Compound  Symmetry  System  Method  Result  experimental value
K<sub>2</sub>B<sub>2</sub>ZrO<sub>6</sub>  R-3m  Sr replacing K, 1 in every 8 substituted  revPBE0  computed maximum bandgap in the neighbourhood of the Fermi energy 4.500 eV; computed energy gap between occupied and unoccupied states 1.655 eV; total magnetization of the cell 1 μB; maximum local spin moment 0.506 μB  -
RbMg<sub>4</sub>Bi<sub>3</sub>  P4/mmm  -  DD-RSH-CAM  computed maximum bandgap in the neighbourhood of the Fermi energy 0.972 eV; computed energy gap between occupied and unoccupied states 0.972 eV  -
pyrochlore Sc<sub>2</sub>Mn<sub>2</sub>O<sub>7</sub>  -  Re replacing Mn, 1 in every 8 substituted  HSE06 hybrid DFT  computed maximum bandgap in the neighbourhood of the Fermi energy 1.064 eV; computed energy gap between occupied and unoccupied states 1.064 eV; total magnetization of the cell 24 μB; maximum local spin moment 2.842 μB  -
Y3SbO7  Cmcm  -  HSE06 hybrid DFT  computed maximum bandgap in the neighbourhood of the Fermi energy 4.964 eV; computed energy gap between occupied and unoccupied states 4.964 eV  -
AgCuZnSiTe<sub>4</sub>  I-4  -  HSE06 hybrid DFT  computed maximum bandgap in the neighbourhood of the Fermi energy 0.960 eV; computed energy gap between occupied and unoccupied states 0.960 eV  -
chalcopyrite CuBSe<sub>2</sub>  -  Ga replacing B, 1 in every 8 substituted  HSE06 hybrid DFT  computed maximum bandgap in the neighbourhood of the Fermi energy 2.481 eV; computed energy gap between occupied and unoccupied states 2.481 eV  -
GaAl<sub>4</sub>N<sub>2</sub>P<sub>3</sub>  I-4m2  Pb replacing Al (site 1 of 2), 1 in every 20 substituted  CAM-B3LYP  computed maximum bandgap in the neighbourhood of the Fermi energy 2.841 eV; computed energy gap between occupied and unoccupied states 2.841 eV; total magnetization of the cell 1 μB; maximum local spin moment 0.192 μB  -
beta-cristobalite silicon dioxide  I-42d  -  HSE06 hybrid DFT  computed maximum bandgap in the neighbourhood of the Fermi energy 7.595 eV; computed energy gap between occupied and unoccupied states 7.595 eV  SiO2 (phase not stated): band gap 9.1 eV (298 K)